{"compound": "Rb2K3InBr6", "space_group": "C2/m", "method": "r²SCAN+rVV10", "mean atoms-in-molecules (AIM) basin volume for Rb [Å³]": 29.0, "mean atoms-in-molecules (AIM) basin volume for K [Å³]": 22.1, "mean atoms-in-molecules (AIM) basin volume for In [Å³]": 33.4, "mean atoms-in-molecules (AIM) basin volume for Br [Å³]": 46.9}
{"compound": "tetragonal SrRhPdGe2", "space_group": "I-4m2", "method": "r2SCAN meta-GGA", "imaginary part of the interband dielectric function at 0.5 eV": 74, "imaginary part of the interband dielectric function at 0.75 eV": 32, "imaginary part of the interband dielectric function at 1 eV": 20, "imaginary part of the interband dielectric function at 1.25 eV": 13, "imaginary part of the interband dielectric function at 1.5 eV": 12, "imaginary part of the interband dielectric function at 2 eV": 10}
{"compound": "Zr2RhZn", "space_group": "P4/mmm", "method": "r2SCAN meta-GGA", "electron occupation of the 4d subshell per zirconium atom": 3.2, "Zr 4d-band center vs. EF (occupied states) [eV]": -2.31, "electron occupation of the 4d subshell per rhodium atom": 8.3, "Rh 4d-band center vs. EF (occupied states) [eV]": -3.13, "electron occupation of the 3d subshell per zinc atom": 9.9, "Zn 3d-band center vs. EF (occupied states) [eV]": -7.40}
{"compound": "monoclinic Sr4Pt2Al3", "space_group": "C2/m", "method": "r2SCAN meta-GGA", "mean atoms-in-molecules (AIM) basin volume for Sr [Å³]": 24.0, "mean atoms-in-molecules (AIM) basin volume for Pt [Å³]": 38.5, "mean atoms-in-molecules (AIM) basin volume for Al [Å³]": 25.9}